First-principles data

Crystal, Symmetry, Method, Result
Al6CrLi, "P4/mmm, #123", r2SCAN meta-GGA, d_NN(Cr–Al) 2.76 angstrom; Al–Al nearest-neighbor distance 2.77 angstrom; d_NN(Li–Al) 2.79 angstrom
Zr3MnFe8, R3m, r2SCAN meta-GGA, Fe–Fe nearest-neighbor distance 2.46 angstrom; d_NN(Zr–Fe) 2.82 angstrom; d_NN(Mn–Fe) 2.87 angstrom
Mg3AuGa, C2/m, r2SCAN meta-GGA, Ga–Ga nearest-neighbor distance 2.56 angstrom; d_NN(Mg–Au) 2.66 angstrom
K2Se3Si, "C2/m, #12", r²SCAN+rVV10, d_NN(Si–Se) 2.22 angstrom; d_NN(K–Se) 3.22 angstrom
Pd5SnY6, "Cmmm, #65", r2SCAN meta-GGA, d_NN(Y–Pd) 3.00 angstrom; d_NN(Y–Sn) 3.13 angstrom
PtAu2, I4/mmm, r2SCAN meta-GGA, d_NN(Pt–Au) 2.85 angstrom
Ni3RhV, "Cm, #8", r2SCAN meta-GGA, Ni–Ni nearest-neighbor distance 2.48 angstrom; d_NN(V–Ni) 2.48 angstrom; d_NN(V–Rh) 2.51 angstrom
CsLuCr2O8, P-3m1, r2SCAN meta-GGA, d_NN(Cr–O) 1.60 angstrom; d_NN(Lu–O) 2.18 angstrom; d_NN(Cs–O) 3.26 angstrom
NaBaPuCl6, P-31c, r²SCAN+U, d_NN(Pu–Cl) 2.74 angstrom; d_NN(Na–Cl) 2.79 angstrom; d_NN(Ba–Cl) 3.09 angstrom
aluminium tantalate (AlTaO4), "I4_1md, #109", r2SCAN meta-GGA, d_NN(Al–O) 1.88 angstrom; d_NN(Ta–O) 1.92 angstrom
Bi3PdZr5, "P6_3/mcm, #193", r2SCAN meta-GGA, d_NN(Zr–Pd) 2.78 angstrom; Zr–Zr nearest-neighbor distance 2.96 angstrom; d_NN(Zr–Bi) 3.02 angstrom
Cs2CdHfS4, Fddd, r²SCAN+rVV10, d_NN(Hf–S) 2.39 angstrom; d_NN(Cd–S) 2.55 angstrom; d_NN(Cs–S) 3.65 angstrom
Hf8N2O, "C2/m, #12", r2SCAN meta-GGA, d_NN(Hf–N) 2.15 angstrom; d_NN(Hf–O) 2.19 angstrom
Mg6RhBi2, P-62m, r2SCAN meta-GGA, d_NN(Mg–Rh) 2.71 angstrom; d_NN(Mg–Bi) 2.97 angstrom
LaRuSn2, "Cmcm, #63", r2SCAN meta-GGA, d_NN(Ru–Sn) 2.76 angstrom; d_NN(La–Ru) 3.15 angstrom
CaSn2Se3, Immm, r²SCAN+rVV10, d_NN(Ca–Se) 2.96 angstrom; d_NN(Sn–Se) 2.98 angstrom